First-principles data

Cs5SiAs3 (Pnma) by HSE => computed smallest direct gap 1.53 eV, bandgap calculated with spin–orbit coupling (SOC) 1.34 eV
C12H11CuIN3S2 (P-1) by r2SCAN+rVV10 => computed smallest direct gap 1.55 eV, bandgap calculated with spin–orbit coupling (SOC) 1.54 eV
NbVO4 (C2/m, monoclinic) by HSE => computed smallest direct gap 2.89 eV
Ag6MnSe4 (I-42m, tetragonal) by HSE => computed smallest direct gap 0.14 eV
Cs2CuBrCl6 (I4/mmm, tetragonal) by HSE => computed smallest direct gap 1.37 eV, bandgap calculated with spin–orbit coupling (SOC) 1.29 eV
Rb3K2NaBr6 (C2/m) by HSE => computed smallest direct gap 5.48 eV, bandgap calculated with spin–orbit coupling (SOC) 5.31 eV, computed SOC-corrected minimum direct gap 5.31 eV
Na3BiHg2O6 (C2/m, monoclinic) by HSE => computed smallest direct gap 1.45 eV, bandgap calculated with spin–orbit coupling (SOC) 1.35 eV, computed SOC-corrected minimum direct gap 1.43 eV
CuC3H6S3I (P-1, triclinic) by HSE => computed smallest direct gap 2.38 eV, bandgap calculated with spin–orbit coupling (SOC) 2.05 eV, computed SOC-corrected minimum direct gap 2.29 eV
RbBa3BiO6 (R-3c, rhombohedral) by HSE => computed smallest direct gap 3.19 eV, bandgap calculated with spin–orbit coupling (SOC) 3.15 eV, computed SOC-corrected minimum direct gap 3.21 eV
Sr2CaMnO6 (Pm, monoclinic) by HSE => computed smallest direct gap 0.41 eV
Tl3Br2Cl (Immm, orthorhombic) by HSE => computed smallest direct gap 2.79 eV, bandgap calculated with spin–orbit coupling (SOC) 2.56 eV, computed SOC-corrected minimum direct gap 2.56 eV
Ce2GeCl2 (P-3m1, trigonal) by HSE => computed smallest direct gap 0.86 eV
Rb2CuF5 (P4/mmm, tetragonal) by HSE => computed smallest direct gap 3.60 eV
Na2UTaO6 (P4mm, tetragonal) by HSE => computed smallest direct gap 3.80 eV
C6H2BrF3 (Pc) by HSE => computed smallest direct gap 5.29 eV, bandgap calculated with spin–orbit coupling (SOC) 5.27 eV
C8H14K2O12 (P21/c, monoclinic) by r2SCAN+rVV10 => computed smallest direct gap 4.90 eV